We ran DD-PBE0 on HSE06 geometries on the Ge(C)–V(C) pair in cubic diamond (C) (charge -1, spin 1/2, about C2h symmetry, nucleus: Ge with 6 C at 2.00 to 2.02 Å, part of the defect, 2.02 Å from the atom with the most spin) (remark: the isotropic part lacks core polarization) and found that its isotropic ⁷³Ge hyperfine coupling a is 43.2 MHz and its axial ⁷³Ge hyperfine coupling b (A∥ = a + 2b) is -0.84 MHz.
When the Si(Ge)–H(i) pair in Ge-I (at the measured lattice, charge 0, spin 1/2, about C3v symmetry, nucleus: Ge with 4 Ge at 2.43 to 2.45 Å, 3.71 Å from the atom with the most spin, mean of 3 alike) is calculated with DD-PBE0 on HSE06 geometries (remark: this charge is never the stable one; probably depends on the cell's size; the isotropic part lacks core polarization), the isotropic ⁷³Ge hyperfine coupling a is -12.9 MHz and the axial ⁷³Ge hyperfine coupling b (A∥ = a + 2b) is 0.17 MHz.
When Rh(Ge) in rutile GeO2 (space group P42/mnm) (charge 0, spin 1/2, about D2h symmetry, nucleus: Ge with 6 O at 1.86 to 1.91 Å, 3.45 Å from the atom with the most spin, mean of 4 alike) is calculated with DD-PBE0 on HSE06 geometries (remark: the isotropic part lacks core polarization), the isotropic ⁷³Ge hyperfine coupling a is 1.71 MHz and the axial ⁷³Ge hyperfine coupling b (A∥ = a + 2b) is -0.02 MHz.
We ran r2SCAN on HSE06 geometries on the C(O)–Ge(Al) pair in sapphire (Al2O3) (charge +1, spin 1, about C1 symmetry, nucleus: Ge with 1 C at 1.86 Å and 5 O at 1.86 to 2.03 Å, part of the defect, 1.86 Å from the atom with the most spin) (remark: the isotropic part lacks core polarization) and found that its isotropic ⁷³Ge hyperfine coupling a is 21.5 MHz and its axial ⁷³Ge hyperfine coupling b (A∥ = a + 2b) is 0.50 MHz.
When the Ge(Al)–Sc(Al) pair in wurtzite AlN (charge 0, spin 1/2, about C1 symmetry, nucleus: Ge with 4 N at 1.89 to 1.97 Å, part of the defect and with the most spin) is calculated with PBEsol on HSE06 geometries (remark: this charge is never the stable one; the isotropic part lacks core polarization), the isotropic ⁷³Ge hyperfine coupling a is -181 MHz and the axial ⁷³Ge hyperfine coupling b (A∥ = a + 2b) is -7.85 MHz.
When Ge on Y's site next to Zr on Y's site in cubic Y2O3 (space group Ia-3) (charge +1, spin 1/2, on the Y site with 6 O at a mean 2.28 Å and the Y site with 6 O at a mean 2.28 Å, about C1 symmetry, nucleus: Ge with 3 O at 1.84 to 1.90 Å, part of the defect and with the most spin) is calculated with PBEsol on HSE06 geometries (remark: this charge is never the stable one; the isotropic part lacks core polarization), the isotropic ⁷³Ge hyperfine coupling a is -781 MHz and the axial ⁷³Ge hyperfine coupling b (A∥ = a + 2b) is -13.0 MHz.
When the C(O)–Ge(Zr) pair in monoclinic ZrO2 (charge -1, spin 1/2, on the O site with 4 Zr at a mean 2.21 Å, about C1 symmetry, nucleus: Ge with 3 O at 1.81 to 1.87 Å and 1 C at 1.91 Å, part of the defect, 1.91 Å from the atom with the most spin) is calculated with DD-PBE0 on HSE06 geometries (remark: this charge is never the stable one; the isotropic part lacks core polarization), the isotropic ⁷³Ge hyperfine coupling a is 30.2 MHz and the axial ⁷³Ge hyperfine coupling b (A∥ = a + 2b) is -0.69 MHz.
When Ga on Si's site next to Ge on Si's site in alpha-quartz SiO2 (space group P3221) (charge 0, spin 1/2, about C1 symmetry, nucleus: Ge with 4 O at 1.71 to 1.81 Å, part of the defect, 1.81 Å from the atom with the most spin) is calculated with PBEsol on HSE06 geometries (remark: HSE06, which gave the structure, may spread the hole too far; the isotropic part lacks core polarization), the isotropic ⁷³Ge hyperfine coupling a is 14.0 MHz and the axial ⁷³Ge hyperfine coupling b (A∥ = a + 2b) is 0.27 MHz.
We ran HSE06 on the Au(Si)–Ge(Si) pair in diamond cubic Si (charge +1, spin 1, about Cs symmetry, nucleus: Ge with 3 Si at 2.39 to 2.40 Å and 1 Au at 2.57 Å, part of the defect, 2.57 Å from the atom with the most spin) (remark: the ground state is unsure; the isotropic part lacks core polarization) and found that its isotropic ⁷³Ge hyperfine coupling a is 1.94 MHz and its axial ⁷³Ge hyperfine coupling b (A∥ = a + 2b) is -0.39 MHz.
We ran r2SCAN on HSE06 geometries on the Ge(Si)–Hf(Si) pair in beta-Si3N4 (charge -1, spin 1/2, about C1 symmetry, nucleus: Ge with 4 N at 1.79 to 1.83 Å, part of the defect, 3.33 Å from the atom with the most spin) (remark: this charge is never the stable one; the isotropic part lacks core polarization) and found that its isotropic ⁷³Ge hyperfine coupling a is -0.10 MHz and its axial ⁷³Ge hyperfine coupling b (A∥ = a + 2b) is -0.13 MHz.
When Pd on Si's site in zinc-blende SiGe (space group F-43m) (an ordered alloy, charge -1, spin 1/2, about C1 symmetry, nucleus: Ge with 4 Si at 2.40 Å, 5.96 Å from the atom with the most spin) is calculated with DD-PBE0 on HSE06 geometries (remark: not the lowest state that a search found; the ground state is unsure; sensitive to the k-mesh; the isotropic part lacks core polarization), the isotropic ⁷³Ge hyperfine coupling a is -15.8 MHz and the axial ⁷³Ge hyperfine coupling b (A∥ = a + 2b) is -1.49 MHz.